1. β-Si$_{3}$N$_{4}$ (0001) with surface densities of 6.0 nm⁻² for NH$_{2}$ and 6.0 nm⁻² for NH, surface N atom (bonded to H and Si, and to Si of the adsorbate; donating an H bond to N; level with the adsorbate-free surface's top heavy atom) beside the adsorbed product of the step N-H* + N-SiH3* → (N)2SiH2* + H2 (earlier: SiH3(NiPr2) binds at N-H and loses NiPr2 as HNiPr2), surface coverage 0.67 nm⁻²: r2SCAN+rVV10 (remark: the product may have lower forms) N-H bond distance 1.01 Å, N-Si bond distance 1.72 Å, nitrogen–silicon bond distance to the adsorbate 1.74 Å, H···N hydrogen-bond length (as donor) 2.26 Å